Computed values

At the r²SCAN level, WGaSi [P222] shows a calculated electronic band gap of 0.00 eV.
At the r²SCAN level, the (001) face of Co2TiIn [P4/mmm] shows a WF of 4.07 eV.
At the r2SCAN+rVV10 level, NiMn2Te4 [P2_1/c] shows a mean atomic volume of 28.3 A^3/atom.
At the r2SCAN+rVV10 level, Ti2MoAs5 [Cm] shows a mean atomic volume of 17.4 A^3/atom.
At the r²SCAN level, Nd2PtGe2 [I4_1/amd] shows a formation energy from the elements of -1.04 eV per atom.
According to r2SCAN+U, LaCo2AlO5 [P-1] has a calculated electronic band gap of 2.66 eV.
According to r²SCAN, TbInSiO5 [C2/c] has a mean atomic volume of 13.3 A^3/atom.
At the r2SCANh level, Cs2BiCu3S4 [P2_1/m] shows a calculated minimum direct energy gap of 1.37 eV, a mass density of 4.95 g/cm3 and a formation energy ΔEcp relative to the most competing phases of 31 meV per atom.
At the r²SCAN level, NbSiO4 [C2] shows a mean atomic volume of 12.3 A^3/atom.
According to an optimally tuned hybrid with spin-orbit coupling, Li2Lu3HfTa2O11N [P1] has a calculated electronic band gap of 5.47 eV.
At the r²SCAN level, AlTa3N6 [Cm] shows a formation energy from the elements of -1.21 eV per atom.
At the r2SCAN+rVV10 level, NbAs [P-6m2] shows a total magnetic moment per atom of 0.00 μB/atom.
According to r2SCAN+U, W5O12 [P2_13] has a modulus of elasticity in shear of 25 GPa and a Young modulus of 67 GPa.
According to r²SCAN, CaIrGe2 [Cmcm] has a total magnetic moment per atom of 0.00 μB/atom.
According to r²SCAN, V3Fe2C2 [I4/mmm] has a mass density of 6.54 g/cm3, a formation energy ΔEcp relative to the most competing phases of 133 meV per atom, a cohesive energy per atom of 5.83 eV per atom and an electronic density of states at the Fermi level N(EF) of 0.41 per eV per atom.
According to r2SCAN, by a search for non-collinear orders, Fe3IrO6 [Ia-3] has a net magnetic moment (non-collinear calculation) of 0.00 μB per formula unit.
According to r²SCAN, VNiSb [Pnma] has a bulk modulus B0 of 116 GPa.
At the r²SCAN level, Mg3GeO5 [R-3m] shows a mass density of 4.19 g/cm3 and a formation energy ΔEcp relative to the most competing phases of 1 meV per atom.
According to HSE06, CuAlW2N4 [Pnnm] has a calculated minimum direct energy gap of 2.06 eV.
According to r²SCAN, Ca7LaCo8N8 [P-4m2] has a mean atomic volume of 15.1 A^3/atom.
At the r²SCAN level, TiNbMn4SnSb [P4/mmm] shows a formation energy from the elements of -0.17 eV per atom.
At the r2SCAN+U level, MnFeF6 [C2/c] shows a highest magnetic moment on any atom of 4.08 μ_B, a volume magnetization μ0M of 0.00 T and an energy by which FM order is favored over the best competing order of -61 meV per magnetic atom.
At the r²SCAN level, Sc3Ge2 [P6_3/mmc] shows a mean atomic volume of 22.6 A^3/atom.
According to r²SCAN, BaZn4O5 [Cmc2_1] has a calculated minimum direct energy gap of 1.76 eV.